Simulation summary

Formula & Space group & Theory & Remark & Result \\
\hline
monoclinic ThCeBa₂O₆ & P2₁/c, #14 & r2SCAN & - & mean Bader charge (Ba) 1.57 e; mean Bader charge (Ce) 2.33 e; mean Bader charge (Th) 2.68 e; mean Bader charge (O) -1.36 e \\
monoclinic Sn₃InPt₂Ca₂ & Cm, #8 & r2SCAN & metallic, and in good metals electrons carry most of the heat & bulk over shear modulus 2.05; longitudinal sound speed 3.75 km/s; transverse sound speed 2.04 km/s; mean sound speed 2.28 km/s; Debye temperature 239 K; minimum lattice thermal conductivity 0.54 W/(m K) \\
trigonal Lu₂O₂S & P3̄m1, #164 & r2SCAN & - & elastic constant (C11) 233 GPa; elastic constant (C12) 99.1 GPa; elastic constant (C13) 84.9 GPa; elastic constant (C33) 229 GPa; elastic constant (C44) 89.0 GPa; elastic constant (C14) 9.7 GPa \\
monoclinic KZnBH₄Cl₂ & P2₁/m, #11 & r²SCAN shifted to the HSE06 gap & - & refractive index at 589 nm (along b) 1.60; refractive index at 589 nm (at 8° from a) 1.63; refractive index at 589 nm (nearly perpendicular to the ab plane) 1.64 \\
tetragonal IrMgSr₂O₆ & I4/m, #87 & r²SCAN shifted to the HSE06 gap & - & refractive index at 589 nm (across c) 3.08; refractive index at 589 nm (along c) 3.48 \\
FrCeS2 & P63/mmc & r²SCAN+rVV10 & - & sizes of spin moments (with spin-orbit coupling, Ce) 0.98 μB; net spin moment (with spin-orbit coupling) 0.99 μB per formula unit \\
orthorhombic CdLiCsP₂O₇ & Pmc2₁, #26 & r2SCAN & - & energy above hull 0.0 meV/atom; cohesive energy 4.85 eV/atom; density 3.94 g/cm³ \\
triclinic UNi₂K₂Se₄ & P1̄, #2 & r2SCAN & - & band centre from the Fermi level (filled shells, U 5f) -0.82 eV; electrons per atom (filled shells, Se 4p) 4.7; band centre from the Fermi level (filled shells, Se 4p) -3.47 eV \\